{"compound": "Mg3ZnW4N8", "space_group": "C2/m", "method": "PET-OMAD-S (machine-learned potential)", "bulk modulus [GPa]": 256}
{"compound": "NiCu2Sn4", "space_group": "R-3m, No. 166", "method": "HSE06", "calculated VBM–CBM gap [eV]": 0.0}
{"compound": "NaLuPo2", "space_group": "R-3m", "system": "(11-20) surface, 8.8 Å film", "method": "PBEsol+D3", "ionization potential [eV]": 4.5}
{"compound": "Sc4Ag2ZnAl", "space_group": "R-3m, No. 166", "system": "point defect V_Al^×, 32-atom supercell, referenced to the pure elements", "method": "r2SCAN", "defect formation energy [eV]": 2.0}
{"compound": "CaRuGa2", "space_group": "Pnma", "system": "(100) surface, 3.7 Å film", "method": "MACE-MPA-0 (machine-learned potential)", "specific surface energy [J/m²]": 1.1}
{"compound": "Pd12Al3Cd", "space_group": "Im-3m, No. 229", "method": "PET-OMat-S (machine-learned potential)", "remark": "doubtful: the cell and its end members may not have kept one structure", "ΔH_mix relative to Pd3Cd (Pm-3m) and Pd3Al (Pm-3m) [meV/atom]": 8.093}
{"compound": "Ni4Cu3(1 0 0)", "space_group": "I4/mmm, No. 139", "system": "3.7 Å slab", "method": "HSE06", "remark": "doubtful: it includes the strain energy of another functional's geometry", "specific surface energy [J/m²]": 1.4}
{"compound": "YAu8Al2", "space_group": "C2/m, No. 12", "method": "PET-OMAD-S (machine-learned potential)", "formation enthalpy [eV atom⁻¹]": -0.4}